Calculated properties

compound  case  theory  remark  result
otherwise Br-terminated Si(001)-(2×1)  reaction PH3(g) → PH2* + H* (dissociative adsorption) at the two atoms of one dimer (bare Si and bare Si), 2.36 nm² cell  HSE06-D3(BJ)//r2SCAN+rVV10  r2SCAN+rVV10 missed its lab check on barriers  E_a from the adsorbed state 0.74 eV; E_TS relative to separated reactants -0.90 eV; barrier for the reverse reaction 1.67 eV
methylated amorphous SiO2 (a model of SiOCH), with 2.8 Si-CH3 and 1.4 OH per nm²  reaction C5HF6O2* + H2 → Hhfac + H* at a full inhibitor layer of hexafluoroacetylacetone (enol) (bound by Hhfac + OH* → C5HO2F6* + H2O; 0.7 per nm²), 1.45 nm² cell  ωB97M-V//r2SCAN+rVV10  r2SCAN+rVV10 missed its lab check on layers' densities and losses; one patch of a glass that a learned potential made; the slab may have a lower form  activation barrier relative to the adsorbed state 1.93 eV; E_TS relative to the separated reactants 1.87 eV; ΔE, separated reactants → adsorbed products 0.44 eV; reaction energy between isolated reactants and isolated products 1.08 eV; energy required to desorb the gaseous product 0.64 eV